Within r2SCAN, arsenic incorporated on the tin sublattice (As_Sn) in a sheet of Ac2SnAt2 (sublattice concentration 1/7) (remark: doubtful: the k-mesh, or the interpolation on it, may be too coarse) is found to have a net spin moment of the cell of 0.494 μB and a largest spin moment on one atom of 0.014 μB.
Tungsten incorporated on the manganese sublattice (W_Mn) in Ta2MnSe4 (P-1) (sublattice concentration 1/4) was studied in HISS, where its net spin moment of the cell equals 5.195 μB and its largest spin moment on one atom equals 4.439 μB.
Within LMBJ, silicon incorporated on the arsenic sublattice (Si_As) in Cs2Al2As2O9 (P-1) (sublattice concentration 1/4) is found to have a net spin moment of the cell of 1 μB and a largest spin moment on one atom of 0.772 μB.
Within PBEsol, Na substituting for Sr in CsSrCO3F (Amm2) (1 in 4) (remark: doubtful: it relaxed to a cell whose proportions differ from the given one's by over 8%) is found to have a net spin moment of the cell of 0.999 μB and a largest spin moment on one atom of 0.097 μB.
Molybdenum incorporated on the silver sublattice (Mo_Ag) in chalcopyrite AgInTe2 (25% Mo substitution) was studied in r²SCAN+rVV10 (remark: doubtful: the run may have ended in a false, metastable or unconverged electronic or spin state), where its net spin moment of the cell equals 0.970 μB and its largest spin moment on one atom equals 0.769 μB.
Si substituting for As in BaTiAs2O8 (C2/m) (1 in 8) was studied in N12, where its net spin moment of the cell equals 1.002 μB and its largest spin moment on one atom equals 0.606 μB.
Within optB88-vdW, tungsten incorporated on the silver sublattice (W_Ag) in orthorhombic AgCNS (Pnnm) (sublattice concentration 1/8) (remark: doubtful) is found to have a net spin moment of the cell of 0.999 μB and a largest spin moment on one atom of 0.421 μB.
A neutral S vacancy (site 3 of 4) in Y2MnS4 (Cmc21) (28-atom cell) was studied in r²SCAN+rVV10 (remark: not the ground state; doubtful: the moment doesn't fit the electron count, so bands are partly filled on this k-mesh), where its net spin moment of the cell equals 18.11 μB and its largest spin moment on one atom equals 4.434 μB.
Within r2SCAN, rhodium incorporated on the magnesium sublattice (Rh_Mg) in chalcopyrite MgSiAs2 (sublattice concentration 1/16) is found to have a net spin moment of the cell of 1 μB and a largest spin moment on one atom of 0.452 μB.
Within PBEsol, hafnium incorporated on the tantalum sublattice (Hf_Ta) in Mn2Ta2O7 (C2/m) (sublattice concentration 1/6) (remark: not the ground state) is found to have a net spin moment of the cell of 29 μB and a largest spin moment on one atom of 4.152 μB.
Within LDA, a neutral titanium monovacancy (V_Ti) in CuTiO3 (P-1) (cell size N_atoms = 30) (remark: doubtful) is found to have a net spin moment of the cell of 0.183 μB and a largest spin moment on one atom of 0.085 μB.
Within TASK, iridium incorporated on the lead sublattice (Ir_Pb) in galena (PbS) (Fm-3m) (6.25% Ir substitution) (remark: doubtful) is found to have a net spin moment of the cell of 1.001 μB and a largest spin moment on one atom of 0.338 μB.
A neutral aluminum monovacancy (v_Al) (site 2 of 2) in VAl4O7 (Cmcm) (cell size N_atoms = 48) was studied in r²SCAN+D3(BJ), where its net spin moment of the cell equals 9 μB and its largest spin moment on one atom equals 2.381 μB.
Within BEEF-vdW, lead incorporated on the copper sublattice (Pb_Cu) in KCuTe (P6_3/mmc) (sublattice concentration 1/8) (remark: doubtful: the moment doesn't fit the electron count, so bands are partly filled on this k-mesh) is found to have a net spin moment of the cell of 0.667 μB and a largest spin moment on one atom of 0.156 μB.
Platinum incorporated on the indium sublattice (Pt_In) in cubic InAs (F-43m) (sublattice concentration 1/16) was studied in PBEsol (remark: doubtful: the moment doesn't fit the electron count, so bands are partly filled on this k-mesh), where its net spin moment of the cell equals 1.592 μB and its largest spin moment on one atom equals 0.347 μB.
Within r²SCAN+D3(BJ), Hg substituting for In (site 3 of 6) in a sheet of In6Ga2TeSe7 (1 in 12) is found to have a net spin moment of the cell of 1 μB and a largest spin moment on one atom of 0.091 μB.
A neutral molybdenum monovacancy (V_Mo) (site 2 of 3) in ordered MoS0.5Te1.5 (P-6m2) (cell size N_atoms = 36) was studied in rVV10 (remark: doubtful), where its net spin moment of the cell equals 0.316 μB and its largest spin moment on one atom equals 0.031 μB.
A neutral native cadmium interstitial (Cd_i) in ordered CdS0.25Se0.75 (Pm) (cell size N_atoms = 32) was studied in mBEEF, where its net spin moment of the cell equals 0.069 μB and its largest spin moment on one atom equals 0.016 μB.
Within PBEsol, a neutral gallium monovacancy (V_Ga) (3-fold site) in Ga2Al4N3P3 (Cm) (cell size N_atoms = 24) (remark: doubtful) is found to have a net spin moment of the cell of 0.000 μB and a largest spin moment on one atom of 0.000 μB.
A neutral titanium monovacancy (V_Ti) (6-fold site) in BaTi2AlO6 (Cm) (cell size N_atoms = 30) was studied in HISS, where its net spin moment of the cell equals 1 μB.
Within r2SCAN, a neutral scandium monovacancy (v_Sc) (site 1 of 2) in Sc2ZnVO6 (P1) (cell size N_atoms = 30) is found to have a net spin moment of the cell of 0.000 μB and a largest spin moment on one atom of 0.000 μB.
Within r2SCAN, phosphorus incorporated on the oxygen sublattice (P_O) (next to 2 In and 1 Sc) in K2ScInO4 (P2/m) (sublattice concentration 1/16) is found to have a net spin moment of the cell of 1 μB and a largest spin moment on one atom of 0.495 μB.
Within LDA, a neutral Cs vacancy (10-fold site) in Cs3PdH5 (P4/mbm) (36-atom cell) (remark: doubtful: the moment doesn't fit the electron count, so bands are partly filled on this k-mesh) is found to have a net spin moment of the cell of 0.853 μB and a largest spin moment on one atom of 0.084 μB.
Bismuth incorporated on the titanium sublattice (Bi_Ti) (5-fold site) in HfTi2GeO8 (Cm) (sublattice concentration 1/6) was studied in r²SCAN+rVV10, where its net spin moment of the cell equals 1 μB and its largest spin moment on one atom equals 0.219 μB.
Within rVV10, phosphorus incorporated on the selenium sublattice (P_Se) (next to 3 Ti) in TiSn2S2Se4 (P-3m1) (sublattice concentration 1/16) (remark: doubtful: the moment doesn't fit the electron count, so bands are partly filled on this k-mesh) is found to have a net spin moment of the cell of 0.555 μB and a largest spin moment on one atom of 0.074 μB.
Within r2SCAN, cobalt incorporated on the iron sublattice (Co_Fe) in FeGa5 (I4/mcm) (sublattice concentration 1/8) (remark: doubtful) is found to have a net spin moment of the cell of 10.63 μB.
Within r²SCAN+rVV10, a neutral Ni vacancy in CaSc4NiO8 (R3m) (56-atom cell) is found to have a net spin moment of the cell of 4 μB and a largest spin moment on one atom of 1.660 μB.
Within r²SCAN+D3(BJ)-ATM, a neutral zirconium monovacancy (V_Zr) in double perovskite CaHe2ZrF6 (cell size N_atoms = 40) is found to have a net spin moment of the cell of 4 μB.
Within r2SCAN, rubidium incorporated on the strontium sublattice (Rb_Sr) (8-fold site) in beta-Sr2SiO4 (P2_1/c) (sublattice concentration 1/8) is found to have a net spin moment of the cell of 1 μB and a largest spin moment on one atom of 0.200 μB.
Tantalum incorporated on the ruthenium sublattice (Ta_Ru) in RuAl2 (I4/mmm) (sublattice concentration 1/9) was studied in PBEsol (remark: doubtful), where its net spin moment of the cell equals 0.249 μB and its largest spin moment on one atom equals 0.079 μB.
Bismuth incorporated on the silicon sublattice (Bi_Si) in Ag2ZnSiTe4 (I-4) (sublattice concentration 1/5) was studied in BLYP+U (remark: doubtful), where its net spin moment of the cell equals 0.249 μB and its largest spin moment on one atom equals 0.023 μB.
Niobium incorporated on the zinc sublattice (Nb_Zn) (site 2 of 4) in 8H-ZnS (P6_3mc) (sublattice concentration 1/24) was studied in PBEsol (remark: doubtful: the moment doesn't fit the electron count, so bands are partly filled on this k-mesh), where its net spin moment of the cell equals 1.5 μB and its largest spin moment on one atom equals 0.799 μB.